Simulation summary

Formula  Symmetry  Case  Method  Remark  Surface energy [J/m²]  measured
KC  Immm  (100) slab, 11.7 Å thick layer  PBE+D3  doubtful: it includes the strain energy of another functional's geometry  0.40  -
Co4SiGe3  Cm  (010) surface, 9.1 Å film  r2SCAN meta-GGA  doubtful: it includes the strain energy of another functional's geometry  1.88  -
NbC  P63/mmc  (0001) surface, 11.1 Å film  RPBE  -  1.63  NbC (Fm-3m): mean surface energy = 2.35 J/m²
Li<sub>4</sub>AgCuSb<sub>2</sub>  R3m  (11-20) slab, 11.5 Å thick layer  SevenNet-l3i5 (machine-learned potential)  -  0.38  -
alpha-quartz SiO<sub>2</sub>  P3<sub>2</sub>21  (0001) slab, 5.5 Å thick layer  GGA-PBE  doubtful: it includes the strain energy of another functional's geometry  2.27  SiO2 (quartz, P3121): mean surface energy = 0.78 J/m² (powder)
Zn<sub>2</sub>BVAs<sub>4</sub>  I-4  (100) slab, 5.3 Å thick layer  PW91  doubtful: it includes the strain energy of another functional's geometry  0.59  -
MnP-type NiSi  -  (001) slab, 5.6 Å thick layer  DFT-LDA  -  2.33  -
TiMg  Pm-3m  (110) slab, 7.1 Å thick layer  GGA-PBEsol  -  1.53  -
Nb2W3  C2/m  (110) surface, 4.3 Å film  GGA-PBEsol  -  3.31  -
In<sub>2</sub>Au<sub>3</sub>Sb<sub>5</sub>  R3m  (11-20) slab, 6.7 Å thick layer  WC  doubtful: it includes the strain energy of another functional's geometry  0.22  -
rock-salt YSe  Fm-3m  (001) slab, 8.5 Å thick layer  optB86b-vdW  doubtful: it includes the strain energy of another functional's geometry  0.66  -
MoSi2-type FeAl<sub>2</sub>  I4/mmm  (100) slab, 8.9 Å thick layer  GGA-PBEsol  doubtful  2.76  -
GeSc<sub>2</sub>S<sub>4</sub>  I-4m2  (100) slab, 5.2 Å thick layer  DFT-LDA  -  0.43  -
β-MoGe2  I4/mmm  (001) surface, 12.3 Å film  PET-OMAD-S (machine-learned potential)  -  1.62  -
trirutile CoTa<sub>2</sub>O<sub>6</sub>  -  (001) slab, 18.0 Å thick layer  PET-OMat-S (machine-learned potential)  -  1.88  -
HfZrSi<sub>2</sub>  P2<sub>1</sub>/m  (010) slab, 3.8 Å thick layer  PET-OMat-S (machine-learned potential)  -  1.87  -
CdZn<sub>3</sub>O<sub>4</sub>  P3m1  (11-20) slab, 8.4 Å thick layer  PBEsol+D3  doubtful: it includes the strain energy of another functional's geometry  1.26  -
C16 Zr<sub>2</sub>Ni  -  (101) slab, 10.2 Å thick layer  GGA-PBEsol  doubtful: it includes the strain energy of another functional's geometry  1.96  -
α-NaS  P-62m  (10-10) slab, 11.0 Å thick layer  GGA-PBEsol  -  0.48  -
NbPSe  Immm  (001) slab, 18.6 Å thick layer  GGA-PBEsol  -  1.20  -
Pb<sub>2</sub>SnSeTe<sub>2</sub>  P-3m1  (10-10) slab, 11.8 Å thick layer  DFT-LDA  -  0.50  -
alpha-Co  P6<sub>3</sub>/mmc  (10-10) slab, 10.6 Å thick layer  RPBE  doubtful: it includes the strain energy of another functional's geometry  2.68  Co (β (HCP), P63/mmc): mean surface energy = 2.1 J/m²
SnGeS2  Cm  (010) surface, 4.0 Å film  vdW-DF2  doubtful: it includes the strain energy of another functional's geometry  0.18  -
TiPdSi<sub>2</sub>  Pmn2<sub>1</sub>  (100) slab, 7.8 Å thick layer  DFT-LDA  doubtful: it includes the strain energy of another functional's geometry  1.53  -